Relaxed structures from a DFT study of the reaction WF6 → WF5* + F* (dissociative adsorption) on bare Rh(111)

They can include metastable forms and reference structures, such as a clean host or a free molecule. Learned potentials proposed many of the starting structures, and made any amorphous part.

A slab (F6Rh64W, net moment 0.2 μB), relaxed in r2SCAN+rVV10 with the first 32 atoms held:
71
Lattice="10.7142 0 0 -5.3571 9.2788 0 0 0 25" pbc="T T F"
Rh 0 1.546 6
Rh 2.679 1.546 6
Rh 5.357 1.546 6
Rh 8.036 1.546 6
Rh -1.339 3.866 6
Rh 1.339 3.866 6
Rh 4.018 3.866 6
Rh 6.696 3.866 6
Rh -2.679 6.186 6
Rh 0 6.186 6
Rh 2.679 6.186 6
Rh 5.357 6.186 6
Rh -4.018 8.506 6
Rh -1.339 8.506 6
Rh 1.339 8.506 6
Rh 4.018 8.506 6
Rh 1.339 0.773 8.187
Rh 4.018 0.773 8.187
Rh 6.696 0.773 8.187
Rh 9.375 0.773 8.187
Rh 0 3.093 8.187
Rh 2.679 3.093 8.187
Rh 5.357 3.093 8.187
Rh 8.036 3.093 8.187
Rh -1.339 5.413 8.187
Rh 1.339 5.413 8.187
Rh 4.018 5.413 8.187
Rh 6.696 5.413 8.187
Rh -2.679 7.732 8.187
Rh 0 7.732 8.187
Rh 2.679 7.732 8.187
Rh 5.357 7.732 8.187
Rh 0 0 10.339
Rh 2.679 0.001 10.337
Rh 5.357 0.005 10.344
Rh 8.035 0.001 10.337
Rh -1.34 2.319 10.337
Rh 1.34 2.32 10.337
Rh 0 4.639 10.335
Rh 2.682 4.637 10.344
Rh 8.032 4.637 10.344
Rh -1.339 6.959 10.336
Rh 1.34 6.959 10.336
Rh 4.018 6.958 10.337
Rh 6.696 6.958 10.337
Rh 4.02 2.321 10.352
Rh 6.694 2.321 10.352
Rh 5.358 4.636 10.352
Rh 0 1.545 12.499
Rh 2.665 1.539 12.491
Rh 5.357 1.53 12.521
Rh 8.049 1.539 12.491
Rh -1.33 3.866 12.493
Rh 1.33 3.866 12.493
Rh 4.004 3.874 12.518
Rh 6.71 3.874 12.519
Rh -2.674 6.194 12.493
Rh 0 6.186 12.496
Rh 2.674 6.194 12.494
Rh 5.357 6.201 12.491
Rh -4.019 8.506 12.499
Rh -1.344 8.497 12.493
Rh 1.344 8.497 12.493
Rh 4.019 8.506 12.499
F 5.345 1.586 14.945
F 6.658 3.844 14.957
F 4.051 3.854 14.957
W 5.352 3.089 16.094
F 4.014 2.322 17.099
F 6.684 2.309 17.098
F 5.36 4.62 17.12

A slab (F6Rh64W, net moment 1.4 μB), relaxed in r2SCAN+rVV10 with the first 32 atoms held:
71
Lattice="10.7142 0 0 -5.3571 9.2788 0 0 0 25" pbc="T T F"
Rh 0 1.546 6
Rh 2.679 1.546 6
Rh 5.357 1.546 6
Rh 8.036 1.546 6
Rh -1.339 3.866 6
Rh 1.339 3.866 6
Rh 4.018 3.866 6
Rh 6.696 3.866 6
Rh -2.679 6.186 6
Rh 0 6.186 6
Rh 2.679 6.186 6
Rh 5.357 6.186 6
Rh -4.018 8.506 6
Rh -1.339 8.506 6
Rh 1.339 8.506 6
Rh 4.018 8.506 6
Rh 1.339 0.773 8.187
Rh 4.018 0.773 8.187
Rh 6.696 0.773 8.187
Rh 9.375 0.773 8.187
Rh 0 3.093 8.187
Rh 2.679 3.093 8.187
Rh 5.357 3.093 8.187
Rh 8.036 3.093 8.187
Rh -1.339 5.413 8.187
Rh 1.339 5.413 8.187
Rh 4.018 5.413 8.187
Rh 6.696 5.413 8.187
Rh -2.679 7.732 8.187
Rh 0 7.732 8.187
Rh 2.679 7.732 8.187
Rh 5.357 7.732 8.187
Rh 2.683 0.003 10.338
Rh 5.357 0.004 10.326
Rh 10.712 0.001 10.338
Rh 1.343 2.315 10.344
Rh 4.019 2.317 10.328
Rh 6.696 2.321 10.325
Rh -0.002 4.634 10.332
Rh -1.338 6.963 10.338
Rh 1.339 6.964 10.34
Rh 4.018 6.958 10.336
Rh 6.695 6.958 10.336
Rh 8.03 0.007 10.351
Rh 9.356 2.308 10.369
Rh 2.695 4.626 10.364
Rh 5.355 4.628 10.362
Rh 8.024 4.63 10.354
Rh 0.007 1.545 12.498
Rh 2.667 1.53 12.501
Rh -1.319 3.878 12.49
Rh 1.328 3.87 12.493
Rh 3.995 3.87 12.547
Rh 6.715 3.897 12.502
Rh -2.667 6.202 12.49
Rh 0 6.186 12.493
Rh 2.672 6.192 12.494
Rh 5.353 6.209 12.489
Rh -4.018 8.504 12.494
Rh -1.339 8.504 12.497
Rh 1.332 8.487 12.496
Rh 4.024 8.498 12.492
Rh 8.045 1.533 12.554
Rh 5.363 1.555 12.596
F 6.546 3.603 14.552
F 7.496 1.474 14.664
F 4.227 3.411 14.664
W 5.507 1.849 14.922
F 3.784 1.227 15.324
F 5.797 0.068 15.409
F 5.89 2.516 16.626

A slab (F6Rh64W, net moment 1.4 μB), relaxed in r2SCAN+rVV10 with the first 32 atoms held:
71
Lattice="10.7142 0 0 -5.3571 9.2788 0 0 0 25" pbc="T T F"
Rh 0 1.546 6
Rh 2.679 1.546 6
Rh 5.357 1.546 6
Rh 8.036 1.546 6
Rh -1.339 3.866 6
Rh 1.339 3.866 6
Rh 4.018 3.866 6
Rh 6.696 3.866 6
Rh -2.679 6.186 6
Rh 0 6.186 6
Rh 2.679 6.186 6
Rh 5.357 6.186 6
Rh -4.018 8.506 6
Rh -1.339 8.506 6
Rh 1.339 8.506 6
Rh 4.018 8.506 6
Rh 1.339 0.773 8.187
Rh 4.018 0.773 8.187
Rh 6.696 0.773 8.187
Rh 9.375 0.773 8.187
Rh 0 3.093 8.187
Rh 2.679 3.093 8.187
Rh 5.357 3.093 8.187
Rh 8.036 3.093 8.187
Rh -1.339 5.413 8.187
Rh 1.339 5.413 8.187
Rh 4.018 5.413 8.187
Rh 6.696 5.413 8.187
Rh -2.679 7.732 8.187
Rh 0 7.732 8.187
Rh 2.679 7.732 8.187
Rh 5.357 7.732 8.187
Rh 0.002 0.001 10.338
Rh 8.035 0.002 10.336
Rh -1.34 2.32 10.336
Rh 4.019 2.319 10.325
Rh 0.005 4.636 10.34
Rh 2.682 4.637 10.326
Rh 5.354 4.64 10.33
Rh -1.343 6.964 10.332
Rh 1.343 6.956 10.338
Rh 4.018 6.954 10.339
Rh 6.691 6.958 10.344
Rh 2.678 0.023 10.369
Rh 5.355 0.016 10.354
Rh 1.349 2.321 10.352
Rh 6.687 2.327 10.362
Rh 8.016 4.632 10.363
Rh -0.01 1.546 12.492
Rh 5.376 1.515 12.503
Rh 8.058 1.538 12.489
Rh -1.331 3.869 12.494
Rh 1.327 3.882 12.499
Rh 6.711 3.885 12.548
Rh -2.67 6.193 12.493
Rh 0 6.186 12.493
Rh 2.678 6.187 12.497
Rh 5.349 6.204 12.5
Rh -4.023 8.499 12.497
Rh -1.339 8.481 12.49
Rh 1.347 8.488 12.491
Rh 4.017 8.507 12.494
Rh 2.663 1.546 12.554
Rh 4.02 3.856 12.596
F 5.212 1.813 14.553
F 2.887 2.041 14.651
F 6.192 3.922 14.674
W 4.206 3.586 14.923
F 2.504 4.228 15.366
F 4.525 5.373 15.377
F 4.524 2.882 16.626

A slab (F6Rh64W, net moment 0.9 μB), relaxed in r2SCAN+rVV10 with the first 32 atoms held:
71
Lattice="10.7142 0 0 -5.3571 9.2788 0 0 0 25" pbc="T T F"
Rh 0 1.546 6
Rh 2.679 1.546 6
Rh 5.357 1.546 6
Rh 8.036 1.546 6
Rh -1.339 3.866 6
Rh 1.339 3.866 6
Rh 4.018 3.866 6
Rh 6.696 3.866 6
Rh -2.679 6.186 6
Rh 0 6.186 6
Rh 2.679 6.186 6
Rh 5.357 6.186 6
Rh -4.018 8.506 6
Rh -1.339 8.506 6
Rh 1.339 8.506 6
Rh 4.018 8.506 6
Rh 1.339 0.773 8.187
Rh 4.018 0.773 8.187
Rh 6.696 0.773 8.187
Rh 9.375 0.773 8.187
Rh 0 3.093 8.187
Rh 2.679 3.093 8.187
Rh 5.357 3.093 8.187
Rh 8.036 3.093 8.187
Rh -1.339 5.413 8.187
Rh 1.339 5.413 8.187
Rh 4.018 5.413 8.187
Rh 6.696 5.413 8.187
Rh -2.679 7.732 8.187
Rh 0 7.732 8.187
Rh 2.679 7.732 8.187
Rh 5.357 7.732 8.187
Rh 2.679 0 10.337
Rh 10.713 0 10.338
Rh 1.339 2.319 10.336
Rh 4.021 2.318 10.343
Rh 9.372 2.318 10.343
Rh -2.679 4.639 10.337
Rh 0 4.64 10.336
Rh 2.679 4.639 10.336
Rh 5.358 4.639 10.337
Rh -4.018 6.959 10.339
Rh -1.339 6.96 10.338
Rh 1.339 6.963 10.343
Rh 4.017 6.96 10.338
Rh 5.36 0.001 10.351
Rh 8.033 0.002 10.351
Rh 6.696 2.317 10.351
Rh 0.008 1.547 12.494
Rh 2.67 1.547 12.494
Rh 5.345 1.554 12.518
Rh 8.048 1.554 12.518
Rh -1.335 3.873 12.494
Rh 1.339 3.866 12.496
Rh 4.013 3.873 12.494
Rh 6.696 3.881 12.492
Rh -2.68 6.186 12.499
Rh -0.004 6.179 12.494
Rh 2.683 6.179 12.494
Rh 5.358 6.186 12.499
Rh -4.018 8.504 12.499
Rh -1.352 8.498 12.492
Rh 1.339 8.491 12.518
Rh 4.03 8.498 12.492
F 5.392 1.527 14.973
F 7.999 1.524 14.98
F 1.339 8.549 14.984
W 6.693 0.777 16.116
F 5.36 0.011 17.131
F 8.018 0.013 17.143
F 6.692 2.318 17.124

A slab (F6Rh64W, net moment 1.1 μB), relaxed in r2SCAN+rVV10 with the first 32 atoms held:
71
Lattice="10.7142 0 0 -5.3571 9.2788 0 0 0 25" pbc="T T F"
Rh 0 1.546 6
Rh 2.679 1.546 6
Rh 5.357 1.546 6
Rh 8.036 1.546 6
Rh -1.339 3.866 6
Rh 1.339 3.866 6
Rh 4.018 3.866 6
Rh 6.696 3.866 6
Rh -2.679 6.186 6
Rh 0 6.186 6
Rh 2.679 6.186 6
Rh 5.357 6.186 6
Rh -4.018 8.506 6
Rh -1.339 8.506 6
Rh 1.339 8.506 6
Rh 4.018 8.506 6
Rh 1.339 0.773 8.187
Rh 4.018 0.773 8.187
Rh 6.696 0.773 8.187
Rh 9.375 0.773 8.187
Rh 0 3.093 8.187
Rh 2.679 3.093 8.187
Rh 5.357 3.093 8.187
Rh 8.036 3.093 8.187
Rh -1.339 5.413 8.187
Rh 1.339 5.413 8.187
Rh 4.018 5.413 8.187
Rh 6.696 5.413 8.187
Rh -2.679 7.732 8.187
Rh 0 7.732 8.187
Rh 2.679 7.732 8.187
Rh 5.357 7.732 8.187
Rh 5.363 0.015 10.348
Rh 10.71 0.005 10.333
Rh 1.337 2.32 10.326
Rh 4.027 2.32 10.336
Rh 9.37 2.323 10.336
Rh 2.679 4.643 10.321
Rh 8.035 4.633 10.348
Rh -4.016 6.957 10.326
Rh -1.338 6.958 10.329
Rh 1.341 6.966 10.333
Rh 4.016 6.962 10.334
Rh 2.676 9.276 10.316
Rh 2.68 0.026 10.367
Rh 6.703 2.335 10.375
Rh 0.009 4.62 10.394
Rh 5.332 4.632 10.352
Rh -0.01 1.522 12.486
Rh 2.672 1.512 12.505
Rh 5.347 1.513 12.539
Rh -1.306 3.885 12.534
Rh 1.331 3.886 12.505
Rh 4.029 3.891 12.485
Rh -2.676 6.208 12.483
Rh 0.003 6.207 12.494
Rh 2.683 6.219 12.488
Rh 5.362 6.205 12.481
Rh -4.02 8.497 12.491
Rh -1.34 8.489 12.491
Rh 1.345 8.498 12.485
Rh 4.021 8.511 12.49
Rh 8.052 1.536 12.573
Rh 6.703 3.877 12.623
F 2.673 3.094 14.067
W 7.371 2.581 14.75
F -1.693 3.57 14.813
F 6.456 4.294 14.836
F 5.676 1.76 14.934
F 8.225 0.949 15.16
F 7.434 2.785 16.616

A slab (F6Rh64W, net moment 1.2 μB), relaxed in r2SCAN+rVV10 with the first 32 atoms held:
71
Lattice="10.7142 0 0 -5.3571 9.2788 0 0 0 25" pbc="T T F"
Rh 0 1.546 6
Rh 2.679 1.546 6
Rh 5.357 1.546 6
Rh 8.036 1.546 6
Rh -1.339 3.866 6
Rh 1.339 3.866 6
Rh 4.018 3.866 6
Rh 6.696 3.866 6
Rh -2.679 6.186 6
Rh 0 6.186 6
Rh 2.679 6.186 6
Rh 5.357 6.186 6
Rh -4.018 8.506 6
Rh -1.339 8.506 6
Rh 1.339 8.506 6
Rh 4.018 8.506 6
Rh 1.339 0.773 8.187
Rh 4.018 0.773 8.187
Rh 6.696 0.773 8.187
Rh 9.375 0.773 8.187
Rh 0 3.093 8.187
Rh 2.679 3.093 8.187
Rh 5.357 3.093 8.187
Rh 8.036 3.093 8.187
Rh -1.339 5.413 8.187
Rh 1.339 5.413 8.187
Rh 4.018 5.413 8.187
Rh 6.696 5.413 8.187
Rh -2.679 7.732 8.187
Rh 0 7.732 8.187
Rh 2.679 7.732 8.187
Rh 5.357 7.732 8.187
Rh 2.68 0.002 10.328
Rh 5.36 0.013 10.339
Rh 10.71 0.006 10.333
Rh -1.343 2.324 10.337
Rh 1.338 2.322 10.336
Rh 2.68 4.64 10.32
Rh 5.354 4.642 10.318
Rh -1.34 6.958 10.328
Rh 4.016 6.964 10.326
Rh 2.677 9.277 10.315
Rh 4.029 2.343 10.383
Rh 6.707 2.336 10.376
Rh -0.01 4.632 10.354
Rh 8.034 4.63 10.354
Rh 6.677 6.945 10.363
Rh 1.362 6.953 10.367
Rh 0.015 1.536 12.492
Rh 2.669 1.536 12.494
Rh 5.325 1.518 12.536
Rh 4.006 3.845 12.495
Rh -1.3 3.885 12.529
Rh 1.332 3.856 12.487
Rh -2.665 6.213 12.488
Rh -0.003 6.202 12.491
Rh 2.652 6.21 12.502
Rh 5.382 6.214 12.494
Rh -4.01 8.516 12.49
Rh -1.344 8.501 12.485
Rh 1.338 8.509 12.482
Rh 4.02 8.538 12.485
Rh 8.05 1.533 12.577
Rh 6.715 3.863 12.628
F 3.985 5.418 14.052
W 7.45 2.581 14.763
F -1.638 3.597 14.828
F 6.502 4.272 14.828
F 5.773 1.727 14.952
F 8.354 0.978 15.18
F 7.488 2.778 16.63

A slab (F6Rh64W, net moment 1.6 μB), relaxed in r2SCAN+rVV10 with the first 32 atoms held:
71
Lattice="10.7142 0 0 -5.3571 9.2788 0 0 0 25" pbc="T T F"
Rh 0 1.546 6
Rh 2.679 1.546 6
Rh 5.357 1.546 6
Rh 8.036 1.546 6
Rh -1.339 3.866 6
Rh 1.339 3.866 6
Rh 4.018 3.866 6
Rh 6.696 3.866 6
Rh -2.679 6.186 6
Rh 0 6.186 6
Rh 2.679 6.186 6
Rh 5.357 6.186 6
Rh -4.018 8.506 6
Rh -1.339 8.506 6
Rh 1.339 8.506 6
Rh 4.018 8.506 6
Rh 1.339 0.773 8.187
Rh 4.018 0.773 8.187
Rh 6.696 0.773 8.187
Rh 9.375 0.773 8.187
Rh 0 3.093 8.187
Rh 2.679 3.093 8.187
Rh 5.357 3.093 8.187
Rh 8.036 3.093 8.187
Rh -1.339 5.413 8.187
Rh 1.339 5.413 8.187
Rh 4.018 5.413 8.187
Rh 6.696 5.413 8.187
Rh -2.679 7.732 8.187
Rh 0 7.732 8.187
Rh 2.679 7.732 8.187
Rh 5.357 7.732 8.187
Rh 0 0.002 10.335
Rh 2.685 0.003 10.334
Rh 5.359 0.011 10.333
Rh 8.031 0.003 10.34
Rh 1.344 2.318 10.339
Rh 6.689 2.315 10.346
Rh -0.005 4.634 10.333
Rh 2.678 4.631 10.325
Rh 5.357 4.633 10.33
Rh -1.338 6.965 10.335
Rh 4.017 6.96 10.323
Rh 4.027 2.336 10.366
Rh 9.358 2.313 10.36
Rh 8.021 4.625 10.36
Rh 6.677 6.947 10.37
Rh 1.357 6.951 10.371
Rh 0.016 1.546 12.495
Rh 2.68 1.534 12.501
Rh 8.063 1.533 12.524
Rh 3.998 3.848 12.487
Rh -1.323 3.877 12.494
Rh 1.318 3.855 12.488
Rh 6.717 3.886 12.52
Rh -2.66 6.2 12.494
Rh -0.008 6.187 12.494
Rh 2.653 6.199 12.505
Rh 5.382 6.216 12.501
Rh -4.005 8.516 12.495
Rh -1.339 8.509 12.499
Rh 1.332 8.491 12.489
Rh 4.031 8.521 12.482
Rh 5.364 1.543 12.721
F 4.019 5.446 14.065
F 7.636 1.338 14.729
F 6.329 3.607 14.71
W 5.746 1.765 15.001
F 5.427 0.019 15.509
F 4.066 2.334 15.504
F 6.391 2.149 16.738

A slab (F6Rh64W, net moment 1.6 μB), relaxed in r2SCAN+rVV10 with the first 32 atoms held:
71
Lattice="10.7142 0 0 -5.3571 9.2788 0 0 0 25" pbc="T T F"
Rh 0 1.546 6
Rh 2.679 1.546 6
Rh 5.357 1.546 6
Rh 8.036 1.546 6
Rh -1.339 3.866 6
Rh 1.339 3.866 6
Rh 4.018 3.866 6
Rh 6.696 3.866 6
Rh -2.679 6.186 6
Rh 0 6.186 6
Rh 2.679 6.186 6
Rh 5.357 6.186 6
Rh -4.018 8.506 6
Rh -1.339 8.506 6
Rh 1.339 8.506 6
Rh 4.018 8.506 6
Rh 1.339 0.773 8.187
Rh 4.018 0.773 8.187
Rh 6.696 0.773 8.187
Rh 9.375 0.773 8.187
Rh 0 3.093 8.187
Rh 2.679 3.093 8.187
Rh 5.357 3.093 8.187
Rh 8.036 3.093 8.187
Rh -1.339 5.413 8.187
Rh 1.339 5.413 8.187
Rh 4.018 5.413 8.187
Rh 6.696 5.413 8.187
Rh -2.679 7.732 8.187
Rh 0 7.732 8.187
Rh 2.679 7.732 8.187
Rh 5.357 7.732 8.187
Rh 2.679 0.005 10.339
Rh 5.35 0.004 10.324
Rh 8.036 -0.001 10.323
Rh 1.345 2.324 10.334
Rh 6.691 2.323 10.329
Rh 0.006 4.638 10.335
Rh 2.689 4.635 10.333
Rh 5.35 4.636 10.346
Rh -1.346 6.957 10.333
Rh 4.018 6.954 10.341
Rh -5.356 9.277 10.335
Rh 4.037 2.319 10.366
Rh 9.355 2.309 10.37
Rh 8.016 4.634 10.361
Rh 6.681 6.948 10.361
Rh 1.342 6.978 10.371
Rh 5.332 1.537 12.487
Rh 0.015 1.552 12.495
Rh 2.668 1.554 12.501
Rh 8.074 1.554 12.501
Rh -1.318 3.874 12.494
Rh 1.342 3.864 12.499
Rh 6.723 3.874 12.521
Rh -2.661 6.195 12.495
Rh -0.004 6.178 12.493
Rh 2.661 6.188 12.488
Rh 5.36 6.218 12.524
Rh -4.01 8.519 12.496
Rh -1.36 8.493 12.488
Rh 1.338 8.476 12.505
Rh 4.038 8.51 12.482
Rh 4.018 3.874 12.718
F 6.721 0.758 14.064
F 6.277 3.676 14.708
F 4.978 5.947 14.73
W 4.391 4.1 14.998
F 4.022 2.365 15.502
F 2.725 4.718 15.501
F 5.047 4.447 16.739
